{"formula": "Ga8SnGeO16", "sg": "P-1", "case": "-3% biaxial strain in the (010) plane, other dimensions held", "xc": "SCAN", "electron effective mass m* [m0]": 0.29}